a learned potential, which relaxed it where DFT didn't predicts that Sc3Be2Si2As (R-3m) has a MLFF-relaxed volume of 16.07 Å^3/atom, a formation energy from geometry optimization with a machine learning interatomic potential alone of -0.821 eV atom⁻¹ and an energy above the hull after geometry optimization with a machine-learning force field alone of 14 meV/atom.
r²SCAN+rVV10 predicts that BaRhH (P4/mmm) has a ρ_calc of 7.15 g/cm3, an energy relative to competing phases of 87 meV/atom, a crystal binding energy relative to isolated atoms of 3.82 eV atom⁻¹ and a DOS at E_F of 0.06 per eV per atom.
BEEF-vdW against the same mixture predicts that PtBeZn (Cmcm) (compare: mixture) has a BEEF-vdW decomposition energy ΔE_d (compound minus competing-phase mixture) of 44 meV/atom.
r2SCAN predicts that Sb1 Se3 Sn4 (No. 221) has a formation energy from the elements of -0.27 eV atom⁻¹.
r²SCAN, of the electrons alone, at long wavelengths gives O11 Pb2 Rb2 Si4 (No. 2) an index of refraction of 1.700 and a linear birefringence of 0.088.
r²SCAN+rVV10 gives Na3AlF6 (sodium hexafluoroaluminate) (No. 14) a ρ_calc of 3.07 g/cm3, an energy relative to competing phases of -34 meV/atom and a crystal binding energy relative to isolated atoms of 4.68 eV atom⁻¹. Experimentally, it has a density of 3 g/cm³ (cryolite, specific gravity).
r²SCAN+rVV10 predicts that ZrTe5 (zirconium pentatelluride) (No. 63) has a width of the hyperbolic energy window of 0.00 eV, a chroma √(a*² + b*²) of 9, a L* of 70, a red–green coordinate a* of 5, a b* of 7 and a flat-surface solar absorptance of 53 %.
HSE06 predicts that B2 H6 Mg1 (No. 148) has a calculated minimum direct band gap of 5.94 eV.
DD-r²SCANH with spin-orbit coupling predicts that Ba3 S4 Sn1 (No. 160) has a difference between the lowest direct and fundamental band gaps (E_dir − E_g) in DD-r2SCANH of 0.02 eV.
r²SCAN+rVV10 predicts that As1 Ca1 Mn2 P1 (No. 11) has a formation energy from the elements of -0.94 eV atom⁻¹.
r²SCAN, from the Fermi surface gives Bi3 K1 Te1 Ti3 (No. 166) a mean plasma frequency of 2.05 eV.
r2SCAN predicts that SnF2 (stannous fluoride) (No. 113) has a formation energy from the elements of -2.39 eV atom⁻¹. In the lab, SnF2 (monoclinic, C2/c) shows a formation enthalpy of -649 kJ/mol.